Simulation summary

| crystal | space group | functional | result |
|---|---|---|---|
| Mg3BN3 | P4/mmm | r²SCAN | conduction-band effective mass 0.32 m0 |
| AlMnF5 | #71 | r2SCAN+U | net magnetization 0.00 μ_B/atom |